1. La2Ir2In [P4/mbm]: r²SCAN ρ_calc 10.84 g/cc, cohesive energy 5.61 eV atom⁻¹, electronic DOS g(E_F) 0.454 per eV per atom
2. tetragonal SnVRh₂ [I4/mmm]: PBE ρ_calc 10.12 g/cc, energy above the lowest-energy combination of other phases 13 meV atom⁻¹, cohesive energy 5.41 eV atom⁻¹, electronic DOS g(E_F) 1.00 per eV per atom
3. La2AlVO6 [P21/c]: r²SCAN ρ_calc 6.54 g/cc, energy above the lowest-energy combination of other phases 9 meV atom⁻¹, cohesive energy 6.76 eV atom⁻¹
4. tetragonal Ba₃Ag₂O₅Br [P4/mmm]: r²SCAN+rVV10 ρ_calc 6.19 g/cc, cohesive energy 4.39 eV atom⁻¹, electronic DOS g(E_F) 0.14 per eV per atom
5. hexagonal CuSrSb [P6₃/mmc]: PBE ρ_calc 5.69 g/cc, energy above the lowest-energy combination of other phases -66 meV atom⁻¹, cohesive energy 3.32 eV atom⁻¹, electronic DOS g(E_F) 0.05 per eV per atom
6. triclinic CrK₃S₂F₄ [P-1]: r²SCAN+rVV10 ρ_calc 2.67 g/cc, energy above the lowest-energy combination of other phases 79 meV atom⁻¹, cohesive energy 3.99 eV atom⁻¹
7. tetragonal Tc₄TaTi₄ [I4mm]: r²SCAN+rVV10 ρ_calc 9.36 g/cc, cohesive energy 6.56 eV atom⁻¹, electronic DOS g(E_F) 0.904 per eV per atom
8. trigonal HfGa₂Te₄ [P-3m1]: r²SCAN ρ_calc 6.12 g/cc, energy above the lowest-energy combination of other phases 7 meV atom⁻¹